DFT results

We ran HSE06@PBE on ZrPtS$_{4}$ (P2/m) (uniaxially strained by +2.4% along [010]) (remark: doubtful: the step to a band edge, which was taken from another method's bands, may not hold here) and found that its calculated band gap is 1.12 eV.